Calculated properties

r²SCAN run on Ca₂AgTaO₆ (#11) finished: EFG tensor eigenvalue Vzz for Ag = -7.81 ×10²¹ V/m², Ag quadrupolar asymmetry parameter ηQ = 0.42, EFG tensor eigenvalue Vzz for Ta = -30.8 ×10²¹ V/m², Ta quadrupolar asymmetry parameter ηQ = 0.75, magnitude of e²qQ/h at the Ta site = 2359 MHz, highest nuclear quadrupole resonance frequency of tantalum = 475 MHz
r²SCAN run on YRu2Ga3 (Cmcm) finished: EFG tensor eigenvalue Vzz for Y = -6.68 ×10²¹ V/m², Y quadrupolar asymmetry parameter ηQ = 0.08, EFG tensor eigenvalue Vzz for Ru = -7.89 ×10²¹ V/m², Ru quadrupolar asymmetry parameter ηQ = 0.85, magnitude of e²qQ/h at the Ru site = 87.8 MHz, highest nuclear quadrupole resonance frequency of ruthenium = 23.8 MHz
r2SCAN+rVV10 run on C₁₅H₁₂N₂O (#2) finished: EFG tensor eigenvalue Vzz for O = 17.1 ×10²¹ V/m², O quadrupolar asymmetry parameter ηQ = 0.63, magnitude of e²qQ/h at the O site = 10.6 MHz, highest nuclear quadrupole resonance frequency of oxygen = 2.97 MHz
r²SCAN run on FeNi₅Al₂ (#55) finished: EFG tensor eigenvalue Vzz for Fe = -1.92 ×10²¹ V/m², Fe quadrupolar asymmetry parameter ηQ = 0.44, EFG tensor eigenvalue Vzz for Al = -0.27 ×10²¹ V/m², Al quadrupolar asymmetry parameter ηQ = 0.31, magnitude of e²qQ/h at the Al site = 0.973 MHz, highest nuclear quadrupole resonance frequency of aluminum = 0.286 MHz
r²SCAN run on Cs₂SnGe₃O₉ (#176) finished: EFG tensor eigenvalue Vzz for Ge = 8.87 ×10²¹ V/m², Ge quadrupolar asymmetry parameter ηQ = 0.79, magnitude of e²qQ/h at the Ge site = 42.0 MHz, highest nuclear quadrupole resonance frequency of germanium = 6.64 MHz
r²SCAN run on Ca₂Ni₃AlAs₄ (#115) finished: EFG tensor eigenvalue Vzz for Ca = 0.88 ×10²¹ V/m², Ca quadrupolar asymmetry parameter ηQ = 0.24, magnitude of e²qQ/h at the Ca site = 0.867 MHz, highest nuclear quadrupole resonance frequency of calcium = 0.185 MHz, EFG tensor eigenvalue Vzz for Al = -0.42 ×10²¹ V/m², Al quadrupolar asymmetry parameter ηQ = 0.00
r2SCAN+rVV10 run on Zn₃AsI₃ (#6) finished: EFG tensor eigenvalue Vzz for As = 2.25 ×10²¹ V/m², As quadrupolar asymmetry parameter ηQ = 0.75, magnitude of e²qQ/h at the As site = 16.9 MHz, highest nuclear quadrupole resonance frequency of arsenic = 9.23 MHz
r2SCAN+rVV10 run on Rb₈Sb₂Se (#71) finished: EFG tensor eigenvalue Vzz for Sb = -5.72 ×10²¹ V/m², Sb quadrupolar asymmetry parameter ηQ = 0.39, magnitude of e²qQ/h at the Sb site = 75.1 MHz, highest nuclear quadrupole resonance frequency of antimony = 21.9 MHz, EFG tensor eigenvalue Vzz for Se = 6.90 ×10²¹ V/m², Se quadrupolar asymmetry parameter ηQ = 0.11
r²SCAN run on FrGa(SO₄)₂ (#147) finished: EFG tensor eigenvalue Vzz for S = -3.00 ×10²¹ V/m², S quadrupolar asymmetry parameter ηQ = 0.00, magnitude of e²qQ/h at the S site = 5.03 MHz, highest nuclear quadrupole resonance frequency of sulfur = 2.52 MHz
r2SCAN+rVV10 run on Tl2Mg2USe6 (C2/m) finished: EFG tensor eigenvalue Vzz for U = -3.52 ×10²¹ V/m², U quadrupolar asymmetry parameter ηQ = 0.43
r²SCAN run on La2MoC2 (P42/mnm) finished: EFG tensor eigenvalue Vzz for La = -18.0 ×10²¹ V/m², La quadrupolar asymmetry parameter ηQ = 0.52, magnitude of e²qQ/h at the La site = 89.7 MHz, highest nuclear quadrupole resonance frequency of lanthanum = 18.7 MHz, EFG tensor eigenvalue Vzz for Mo = -8.56 ×10²¹ V/m², Mo quadrupolar asymmetry parameter ηQ = 0.71
r²SCAN run on MgRuO4 (Pnc2) finished: EFG tensor eigenvalue Vzz for Mg = -0.95 ×10²¹ V/m², Mg quadrupolar asymmetry parameter ηQ = 0.35, magnitude of e²qQ/h at the Mg site = 4.56 MHz, highest nuclear quadrupole resonance frequency of magnesium = 1.34 MHz, EFG tensor eigenvalue Vzz for Ru = -12.6 ×10²¹ V/m², Ru quadrupolar asymmetry parameter ηQ = 0.61
r2SCAN+rVV10 run on BaCu2SnSeS3 (P1) finished: EFG tensor eigenvalue Vzz for Se = 28.5 ×10²¹ V/m², Se quadrupolar asymmetry parameter ηQ = 0.55
r²SCAN run on Sr₂GaRuO₆ (#225) finished: EFG tensor eigenvalue Vzz for O = 9.47 ×10²¹ V/m², O quadrupolar asymmetry parameter ηQ = 0.03, magnitude of e²qQ/h at the O site = 5.86 MHz, highest nuclear quadrupole resonance frequency of oxygen = 1.76 MHz
r²SCAN run on Ag₇Zn₂Ga₂ (#44) finished: EFG tensor eigenvalue Vzz for Ga = 3.92 ×10²¹ V/m², Ga quadrupolar asymmetry parameter ηQ = 0.23, magnitude of e²qQ/h at the Ga site = 16.2 MHz, highest nuclear quadrupole resonance frequency of gallium = 8.18 MHz
r²SCAN run on TiNbCP (#187) finished: EFG tensor eigenvalue Vzz for Ti = -0.21 ×10²¹ V/m², Ti quadrupolar asymmetry parameter ηQ = 0.00, magnitude of e²qQ/h at the Ti site = 1.26 MHz, highest nuclear quadrupole resonance frequency of titanium = 0.271 MHz, EFG tensor eigenvalue Vzz for Nb = -1.27 ×10²¹ V/m², Nb quadrupolar asymmetry parameter ηQ = 0.00
r²SCAN run on YAu₂ZnAl (#119) finished: EFG tensor eigenvalue Vzz for Y = 6.87 ×10²¹ V/m², Y quadrupolar asymmetry parameter ηQ = 0.00, EFG tensor eigenvalue Vzz for Zn = -2.59 ×10²¹ V/m², Zn quadrupolar asymmetry parameter ηQ = 0.00, magnitude of e²qQ/h at the Zn site = 7.65 MHz, highest nuclear quadrupole resonance frequency of zinc = 2.29 MHz
r²SCAN run on ScPt (#63) finished: EFG tensor eigenvalue Vzz for Sc = 0.42 ×10²¹ V/m², Sc quadrupolar asymmetry parameter ηQ = 0.85, magnitude of e²qQ/h at the Sc site = 2.24 MHz, highest nuclear quadrupole resonance frequency of scandium = 0.444 MHz
r²SCAN run on Sc₄CuGa₃ (#25) finished: EFG tensor eigenvalue Vzz for Cu = 4.45 ×10²¹ V/m², Cu quadrupolar asymmetry parameter ηQ = 0.19, magnitude of e²qQ/h at the Cu site = 23.6 MHz, highest nuclear quadrupole resonance frequency of copper = 11.9 MHz
r²SCAN run on CaY₂Ge₂ (#127) finished: EFG tensor eigenvalue Vzz for Ge = 11.1 ×10²¹ V/m², Ge quadrupolar asymmetry parameter ηQ = 0.12, magnitude of e²qQ/h at the Ge site = 52.6 MHz, highest nuclear quadrupole resonance frequency of germanium = 8.75 MHz
r²SCAN run on La₂YRh₉ (#166) finished: EFG tensor eigenvalue Vzz for La = -1.57 ×10²¹ V/m², La quadrupolar asymmetry parameter ηQ = 0.00, magnitude of e²qQ/h at the La site = 7.83 MHz, highest nuclear quadrupole resonance frequency of lanthanum = 1.68 MHz, EFG tensor eigenvalue Vzz for Y = 8.73 ×10²¹ V/m², Y quadrupolar asymmetry parameter ηQ = 0.00
r2SCAN+U run on FeTi₃Sn₂(PO₄)₆ (#1) finished: EFG tensor eigenvalue Vzz for Fe = 17.8 ×10²¹ V/m², Fe quadrupolar asymmetry parameter ηQ = 0.69
r²SCAN run on Hf₄SnC₂Te (#187) finished: EFG tensor eigenvalue Vzz for Sn = -29.2 ×10²¹ V/m², Sn quadrupolar asymmetry parameter ηQ = 0.00, EFG tensor eigenvalue Vzz for C = 0.10 ×10²¹ V/m², C quadrupolar asymmetry parameter ηQ = 0.00, EFG tensor eigenvalue Vzz for Te = 16.4 ×10²¹ V/m², Te quadrupolar asymmetry parameter ηQ = 0.00
r2SCAN+rVV10 run on strontium hypophosphite (#15) finished: EFG tensor eigenvalue Vzz for Sr = 4.37 ×10²¹ V/m², Sr quadrupolar asymmetry parameter ηQ = 0.04, magnitude of e²qQ/h at the Sr site = 32.2 MHz, highest nuclear quadrupole resonance frequency of strontium = 5.37 MHz, EFG tensor eigenvalue Vzz for P = -0.48 ×10²¹ V/m², P quadrupolar asymmetry parameter ηQ = 0.85